| Crystal | Case | Functional | Remark | Initial-state Ga 1s binding-energy shift (relative to its element's mean in the defect-free film) [eV] | Initial-state Ga 1s binding-energy shift (relative to the same atom without the defect) [eV] |
|---|---|---|---|---|---|
| amorphous InGaZnO4 of low density (5.53 g/cm³) | Ga atom (neighbours O at 1.82, 1.84, 1.85 and 1.99 Å; nearest metal Zn at 3.13 Å; 2.27 Å from the defect) at an O vacancy (charge +2; the missing O was bonded to 1 Ga and 2 Zn; nearest metals Zn at 2.2 Å, Ga at 2.3 Å, Zn at 2.5 Å, Zn at 3.1 Å and Ga at 3.7 Å) | r2SCAN | not checked against measurements; a learned potential made the glass; without the cell's charged background, about 0.2 eV higher per unit of positive charge; with the core hole its sign may differ | 0.07 | 0.74 |